We ran HSE06 on orthorhombic tungsten aluminum oxide WAlO₄ [Cmmm, no. 65] ([001] axis strained uniaxially by -1.5%) and found that its density of states within about 0.2 eV of the Fermi level is 0.054 states/eV per atom, its energy relative to the unstrained cell is 2.833 meV/atom and its uniaxial stress, positive in tension is -6.322 GPa.